DFT results

DFT (r2SCAN) run on ZrSSe, sheet, +1.5% biaxial strain in its plane (remark: doubtful) finished: E_vac − E_CBM = 5.00 eV
rVV10 run on PbO, freestanding sheet finished: E_vac − E_CBM = 2.55 eV